First-principles data

Within PBEsol, a dilute Mn solute in cubic Al$_{2}$Hf$_{6}$N (Fm$\bar{3}$m) is found to have an enthalpy of solution of Mn of 0.52 eV, a Mn dissolution enthalpy under solute-saturated conditions of 0.87 eV and a change in supercell volume due to one Mn atom of -1.9 Å³. rhombohedral ordered MgTe$_{0.5}$Se$_{0.5}$ (R3m) was studied in r²SCAN+rVV10, where its bulk elastic modulus equals 43 GPa. hexagonal GaSrAsO (P6$_{3}$mc) was studied in r²SCAN+rVV10, where its E$_{f}$ equals -1.82 eV/atom. monoclinic ordered CuGaSe$_{0.5}$S$_{1.5}$ (C2) was studied in an optimally tuned hybrid with spin-orbit coupling, where its calculated energy gap equals 2.10 eV. Experimentally, CuGaSe0.5S1.5 (alloy, I-42d) has an optical gap of 2.14 eV (absorption). MgCdSn2P4 (I-4) was studied in r²SCAN, where its calculated density equals 4.09 g cm⁻³, its E$_{hull}$ (compound itself excluded from the hull) equals -1 meV/atom and its cohesive energy per atom equals 3.15 eV/atom. Within r²SCAN, D019 Mn$_{3}$Ge is found to have a calculated energy gap of 0.00 eV. In the lab, Mn3Ge (phase not stated) shows a band gap of 0 eV (a metal, no gap). The (321) surface of V6CoIr (Pm-3) was studied in r²SCAN, where its vacuum work function equals 4.09 eV. The (131) surface of C49 TiSi2 (Cmcm) was studied in r²SCAN, where its molecular CH$_{4}$ adsorption energy (DFT, r2SCAN) equals -0.15 eV. Within r²SCAN, hexagonal AlZnY (P6$_{3}$/mmc) is found to have an E$_{f}$ of -0.51 eV/atom. AlZr3N2 (P63/mmc) was studied in r²SCAN, where its bulk elastic modulus equals 177 GPa. Within r²SCAN, tetragonal HgPd$_{9}$Zr$_{2}$ (P4/mmm) is found to have a total magnetic moment per atom of 0.00 μB/atom. Within r²SCAN, the (110) face of cubic InPtLi$_{2}$ (F$\bar{4}$3m) is found to have a vacuum work function of 3.89 eV. orthorhombic VTl$_{2}$O$_{3}$ (Cmc2$_{1}$) was studied in r²SCAN+U, where its calculated energy gap equals 0.36 eV. Within HSE06, triclinic Sn$_{3}$In$_{4}$O$_{12}$ (P$\bar{1}$) is found to have a calculated energy gap of 2.83 eV. Measurements on Sn3In4O12 (phase not stated) find an optical gap of 3.5 eV (film, 1e+21 carriers per cm³, 298 K, rough value, sputtered at room temperature, degenerate n-type, optical transmission). Within r²SCAN, Nb54S (P4/mmm) (no spin) is found to have a calculated density of 8.44 g cm⁻³, a cohesive energy per atom of 6.39 eV/atom and a density of states at the Fermi energy of 1.261 per eV per atom. Within band alignment in G0W0 (on r²SCAN's bands), the (110) face of tetragonal Ga$_{2}$GeTe (I$\bar{4}$2d) is found to have a G₀W₀ ionization energy (IE) of the lowest-energy facet of 5.38 eV and an E$_{vac}$ − E$_{CBM}$ (G_0W_0) of 4.21 eV. Within r²SCAN, a neutral O vacancy (V$_\text{O}$) in monoclinic Ir$_{6}$Th$_{2}$La$_{2}$O$_{19}$ (C2) is found to have a vacancy-induced change in total magnetic moment of -0.10 μB. The (001) face of monoclinic Ta$_{4}$InBi$_{3}$O$_{16}$ (P2) was studied in r²SCAN, where its E$_{surf}$ equals 0.93 J/m2. Within r²SCAN+rVV10, hexagonal CdMg$_{2}$Se$_{3}$ (P6$_{3}$mc) is found to have a cell volume per atom of 26.8 Å^3/atom. The (01$\bar{1}$2) face of rhombohedral Bi$_{4}$TeS$_{2}$ (R$\bar{3}$m) was studied in r²SCAN+D4, where its E$_{surf}$ equals 0.42 J/m2. Within a search for hops corrected in HSE06 (with a learned potential, which alone relaxed some or all structures), ilmenite-type MnSnO3 (R-3) (ion: O, by: vacancy, directions: 1) (remark: here with no correction for the supercell's size) is found to have a V_O hopping barrier E$_{mig}$ for the easiest percolating pathway at the HSE06 level of 1.08 eV. orthorhombic Pt$_{2}$Ni$_{5}$ (Cmmm) was studied in r²SCAN, where its E$_{f}$ equals -0.09 eV/atom. Within r²SCAN, K2Ag2GeS4 (Fddd) is found to have a total magnetic moment per atom of 0.00 μB/atom. Within r²SCAN, HfTi5C4 (C2/m) is found to have a bulk elastic modulus of 180 GPa.